According to DFT (PBEsol), ZrGe5N8 [I-4, #82] has a formation energy of -0.31 eV/atom.
According to PET-OMAD-S (machine-learned potential), MoCu [Pmma] has a formation energy of 0.23 eV/atom.